DFT results

We ran PET-OMat-S (machine-learned potential) on rhombohedral La5As4Bi (R-3m, rhombohedral) and found that its volume is 31.0 Å^3/atom.
We ran MACE-MPA-0 (machine-learned potential) on monoclinic AlZnV3TiC2 (Cm, monoclinic) and found that its volume is 12.6 Å^3/atom.
We ran HSE06 on tetragonal KRbH2I4 (I422, tetragonal) and found that its volume is 37.9 Å^3/atom.
When monoclinic BiMgPd4Mn2 (C2/m, monoclinic) is calculated with r2SCAN, the volume is 16.6 Å^3/atom.